{"formula": "cadmium tin phosphide chalcopyrite", "xc": "DFT-r2SCAN", "atomic volume [Å3/atom]": 25.5}
{"formula": "HNiTe2", "sg": "Pmn2_1", "xc": "r2SCAN+rVV10", "remark": "doubtful: two programs disagree under rev-vdW-DF2", "atomic volume [Å3/atom]": 20.8}
{"formula": "Ba2CaMgCd2Bi2As2", "sg": "Cm", "xc": "DFT-HSE06", "atomic volume [Å3/atom]": 30.6}
{"formula": "Pt2NiGe", "sg": "Fmmm", "xc": "PET-OMat-S (machine-learned potential)", "atomic volume [Å3/atom]": 14.2}